{"compound": "MnFeO₂(OH)₂", "space_group": "Fdd2", "method": "r²SCAN+U", "calculated direct band gap [eV]": 1.10}
{"compound": "Al₂HfO₄Cl₂", "space_group": "I4/mmm", "method": "HSE06", "calculated direct band gap [eV]": 3.57}
{"compound": "RbCl₃", "space_group": "P6₂22", "method": "HSE06", "calculated direct band gap [eV]": 3.49}
{"compound": "Cs₃Cr₂Br₂Cl₇", "space_group": "Cm", "method": "r²SCAN+U", "calculated direct band gap [eV]": 2.64}
{"compound": "CaZn₂F₆", "space_group": "P6₃/mcm", "method": "r²SCAN", "calculated direct band gap [eV]": 5.54}
{"compound": "(H₃O)UO₂(PO₄)", "space_group": "P2₁/c", "method": "r²SCAN+rVV10", "calculated direct band gap [eV]": 2.54}
{"compound": "IrCl₂F₄", "space_group": "P-1", "method": "HSE06", "calculated direct band gap [eV]": 2.05, "ρ_calc [g/cm^3]": 3.34}
{"compound": "NaAgS", "space_group": "P4/nmm", "method": "HSE06", "calculated direct band gap [eV]": 1.30}
{"compound": "TiSnF₈", "space_group": "Cmmm", "method": "HSE06", "calculated direct band gap [eV]": 5.97}
{"compound": "Te₃SeO₈", "space_group": "P-1", "method": "r²SCAN+D4", "calculated direct band gap [eV]": 3.26}
{"compound": "K₄MgCr₂F₁₁", "space_group": "C2/c", "method": "r²SCAN+U", "calculated direct band gap [eV]": 1.40}
{"compound": "Li₂SiTeO₆", "space_group": "R3", "method": "HSE06", "calculated direct band gap [eV]": 5.80}
{"compound": "chlorine (Cl)", "space_group": "Cmce", "method": "HSE06", "calculated direct band gap [eV]": 3.80}
{"compound": "BaAg₂Te₂", "space_group": "I4/mmm", "method": "HSE06", "calculated direct band gap [eV]": 1.54}
{"compound": "germanium telluride (GeTe)", "space_group": "P-43m", "method": "HSE06", "calculated direct band gap [eV]": 0.42}
{"compound": "MgAu₂O₄", "space_group": "I4₁/a", "method": "HSE06", "calculated direct band gap [eV]": 2.94}
{"compound": "CsGa₄As₃Se₂", "space_group": "P-4m2", "method": "HSE06", "calculated direct band gap [eV]": 1.53}
{"compound": "rock-salt MgSe", "space_group": "Fm-3m", "method": "HSE06", "calculated direct band gap [eV]": 3.52, "experimental value": "MgSe (zinc blende, F-43m): band gap 4.05 eV (300 K)"}
{"compound": "Cs₃Ag₃Bi₂", "space_group": "I-43m", "method": "HSE06", "calculated direct band gap [eV]": 0.85}
{"compound": "Cu₂Mn₃Te₄", "space_group": "P-42m", "method": "HSE06", "calculated direct band gap [eV]": 2.12}
{"compound": "chalcopyrite BeSiAs₂", "method": "HSE06", "calculated direct band gap [eV]": 1.65, "ρ_calc [g/cm^3]": 4.11, "energy relative to competing phases [meV per atom]": -111}
{"compound": "BaCoS₂", "space_group": "Cmcm", "method": "HSE06", "calculated direct band gap [eV]": 3.02, "ρ_calc [g/cm^3]": 4.43}
{"compound": "lutetium pyrogermanate (Lu₂Ge₂O₇)", "space_group": "C2/m", "method": "HSE06", "calculated direct band gap [eV]": 5.74, "ρ_calc [g/cm^3]": 6.71, "energy relative to competing phases [meV per atom]": -23}
{"compound": "InWO3F3", "space_group": "R3", "method": "HSE06", "calculated direct band gap [eV]": 5.81}